DFT results

When Au5La2Si3 (No. 72) is calculated with r2SCAN meta-GGA, the E_f is -0.68 eV per atom. When ZnNdSbO (No. 129) is calculated with r²SCAN shifted to the HSE06 gap, the n∞ is 3.21, the electronic part of the relative permittivity (εel) is 10.3, the refractive index at a wavelength of 589 nm is 3.73, the birefringence in the long-wavelength limit is 0.159, the optical birefringence at 589 nm is 0.332 and the energy at which direct absorption first reaches 1 per micrometre is 2.61 eV. When In5Y6Li (No. 65) is calculated with r2SCAN meta-GGA, the E_f is -0.56 eV per atom. We ran HSE06 hybrid DFT on LaY2S4 (Cmcm) and found that its theoretical electronic band gap is 0.00 eV.